Formula  Space group  System  Method  Remark  Result
LaYSbAs  R3m, No. 160  -  DFT (PBEsol)  -  density of states within about 0.2 eV of the Fermi level 0.159 states/eV per atom; mean Fermi velocity 5.762 10⁵ m/s; shear modulus (Hill average) 38.52 GPa; Young's modulus (Hill average) 97.25 GPa; elastic constant C11 114.7 GPa; elastic constant C12 35.95 GPa
Ir₃PtCu  R3m, No. 160  at 2.5 GPa  DFT (PBEsol)  -  density of states within about 0.2 eV of the Fermi level 1.106 states/eV per atom
CoPd3Fe3  R3m  -  DFT (PBEsol)  -  density of states within about 0.2 eV of the Fermi level 0.985 states/eV per atom; spin polarisation near the Fermi level -67.18 %; largest spin moment on one atom 2.949 μB
Mg2ZnAl2  P2/m  -  DFT (PBEsol)  doubtful  density of states within about 0.2 eV of the Fermi level 0.390 states/eV per atom